First-principles data

BaRhSbO6 (P-31c) by MS0 => m<sub>h</sub>* (harmonic average over directions) 2.788 m_e, largest on-site spin moment 1.056 μ_B
HfGeO<sub>4</sub> (No. 65) by GGA-PBEsol => median optical transition energy E<sub>med</sub> 8.891 eV, m<sub>h</sub>* (harmonic average over directions) 1.648 m_e, Voigt–Reuss–Hill shear modulus 115.8 GPa, Hill-averaged Young's modulus 297.1 GPa, Poisson's ratio from the Hill-averaged bulk and shear moduli 0.283